Calculated properties

formula; space group; case; theory; remark; result
MgPb3O4; P4/mmm; -; rVV10; -; formation enthalpy -1.4 eV atom⁻¹
BaSr2Ti3O9; P-3m1; -; MACE-MPA-0 (machine-learned potential); -; "shear modulus (VRH average) 106.6 GPa; VRH Young's modulus 265.5 GPa; C11 321.6 GPa; C12 103.8 GPa; C13 97.33 GPa; C33 324.1 GPa"
H2Se; P4_2nm; -; r²SCAN+D3(BJ); doubtful; hole effective mass (harmonic mean over directions) 0.997 m0
ordered ZnSe0.5Te0.5; R3m; -; PET-OMat-S (machine-learned potential); -; "shear modulus (VRH average) 22.72 GPa; VRH Young's modulus 58.79 GPa; C11 83.46 GPa; C12 31.83 GPa; C13 27.23 GPa; C33 88.90 GPa"
ordered Ge0.25Si0.75; P2_1/m; at 3 GPa; PET-OMat-S (machine-learned potential); -; lowest zone-center optical phonon frequency (negative if imaginary) 67.44 1/cm
NbRuCN; P-6m2; -; PET-OMAD-S (machine-learned potential); -; "shear modulus (VRH average) 51.88 GPa; VRH Young's modulus 146.0 GPa; C11 363.3 GPa; C12 278.9 GPa; C13 168.4 GPa; C33 401.6 GPa"
NaTl-type CdLi; -; -; PBEsol+D3(BJ); -; "electronic density of states near the Fermi level (within about 0.2 eV) 0.309 states/eV per atom; average electron speed at the Fermi level 10.77 10⁵ m/s"
InF3; Pm-3m; on the lattice of ScF3; DFT-PBE; -; electron effective mass 0.43 m0
Ga4AlAs3Sb2; Cm; +1.6% biaxial strain in the (001) plane, other dimensions held; DFT-PBE; -; "mean nearest-neighbour distance 2.550 Å; min. Al–1NN distance 2.527 Å; distance from aluminum to the furthest atom in its first coordination sphere 2.700 Å"
chalcopyrite ZnGeP2; I-42d; -; mBJ; -; electron effective mass 0.40 m0
Pb3TiZr2O9; Cmmm; -; LAK; -; calculated E_gap 3.2 eV
GaCsF4; I-4m2; -; DFT (LDA); without LO-TO splitting; highest phonon wavenumber at q = 0 (without LO–TO splitting) 621 1/cm
Y3Sc3InN7; R3m; -1.5% biaxial strain in the (0001) plane; DFT-PBE; -; calculated E_gap 0.3 eV
Bi2VK4; Cmcm; -; DFT-PBE; -; largest on-site spin moment 2.690 Bohr magnetons
ordered InSbSe0.5Te2.5; Pm; -; PBE+D3(BJ); -; mean bond length between the In site and its 6 nearest neighbours 2.963 Å
ZnMnPI; Cm; +2.25% biaxial strain in the (010) plane; PET-OMat-S (machine-learned potential); -; atomic volume 28 Å³/atom